DFT results

[DD-RSH-CAM] ZnO (I4/m): calculated min. direct gap = 4.271 eV; vs experiment: ZnO (P63mc): band gap 3.44 eV (0 K)